{"compound": "amorphous SiO₂ with 4.1 OH per 100 Å² of surface", "system": "reaction C4H12NSi* + H2 → C4H13NSi + H* at a full inhibitor layer of bis(dimethylamino)dimethylsilane (bound by SiMe2(NMe2)2 + H* → SiC4H12N* + C2H7N; 2.1 per nm²), supercell area 1.45 nm², p_gas = 10 Pa", "method": "transition-state theory on optB88-vdW//r2SCAN+rVV10", "remark": "r2SCAN+rVV10 missed its lab check on layers' densities and losses; one patch of a glass that a learned potential made; the loss may only thin the layer; the slab has a lower form", "log₁₀ of the net reaction rate per surface site (s⁻¹) at 150 °C, side reactions ignored": -27.1, "log₁₀ of the net reaction rate per surface site (s⁻¹) at 250 °C, side reactions ignored": -21.4, "log₁₀ of the net reaction rate per surface site (s⁻¹) at 350 °C, side reactions ignored": -17.5, "log₁₀ of the net reaction rate per surface site (s⁻¹) at 450 °C, side reactions ignored": -14.7}
{"compound": "monoclinic HfO₂(001) after amination to coverages of 3.8 nm⁻² bridging NH₂ and 3.8 nm⁻² bridging OH", "system": "reaction BuSH → SBu* + H* (by S-H scission; BuSH = butanethiol), supercell area 1.06 nm², p_gas = 10 Pa", "method": "transition-state theory on optB88-vdW//r2SCAN+rVV10", "remark": "r2SCAN+rVV10 missed its lab check on sticking probabilities; the product can fall back, so it assumes a further step that takes 1 s; the slab has a lower form; with estimated vibrations", "log₁₀ of the net reaction rate per surface site (s⁻¹) at 150 °C, side reactions ignored": -6.3, "log₁₀ of the net reaction rate per surface site (s⁻¹) at 250 °C, side reactions ignored": -7.8, "log₁₀ of the net reaction rate per surface site (s⁻¹) at 350 °C, side reactions ignored": -8.8, "log₁₀ of the net reaction rate per surface site (s⁻¹) at 450 °C, side reactions ignored": -9.6}
{"compound": "non-crystalline Si₃N₄ with 4.3 surface NH₂ and 4.3 surface NH per square nanometer", "system": "reaction [C6H5S]* + HfCp(NMe2)3 → NMe2* + [C6H5S]Hf(C5H5)(NMe2)2 (HfCp(NMe2)3 = (cyclopentadienyl)tris(dimethylamido)hafnium) at a full inhibitor layer of benzenethiol (bound by PhSH + NH2* → C6H5S* + NH3; 3.4 per nm²), less one molecule per cell,, supercell area 1.16 nm², p_gas = 10 Pa", "method": "transition-state theory on HSE06-D3(BJ)//r2SCAN+rVV10", "remark": "not checked against measurements; from a constrained structure, not a true saddle; its edge-sharing tetrahedra may be unusually reactive; one patch of a glass that a learned potential made; the final products' energy is unknown; the slab has a lower form; with estimated vibrations", "log₁₀ of the net reaction rate per surface site (s⁻¹) at 150 °C, side reactions ignored": -44.4, "log₁₀ of the net reaction rate per surface site (s⁻¹) at 250 °C, side reactions ignored": -37.0, "log₁₀ of the net reaction rate per surface site (s⁻¹) at 350 °C, side reactions ignored": -31.9}
{"compound": "amorphous Al₂O₃ with 7.2 OH per 100 Å² of surface", "system": "reaction Hf(OiPr)4 → Hf(OiPr)3* + OiPr* (Hf(OiPr)4 = tetraisopropoxohafnium), supercell area 2.22 nm², p_gas = 10 Pa", "method": "transition-state theory on ωB97M-V//r2SCAN+rVV10", "remark": "r2SCAN+rVV10 missed its lab check on sticking probabilities; a higher saddle may lie on the way; an unconfirmed saddle; includes a surface proton's move; one patch of a glass that a learned potential made; other bonds change too; the product can fall back, so it assumes a further step that takes 1 s; the saddle may be that of another motion; the slab has a lower form; with estimated vibrations", "log₁₀ of the net reaction rate per surface site (s⁻¹) at 150 °C, side reactions ignored": 2.6, "log₁₀ of the net reaction rate per surface site (s⁻¹) at 250 °C, side reactions ignored": 2.1, "log₁₀ of the net reaction rate per surface site (s⁻¹) at 350 °C, side reactions ignored": 1.8, "log₁₀ of the net reaction rate per surface site (s⁻¹) at 450 °C, side reactions ignored": 1.5}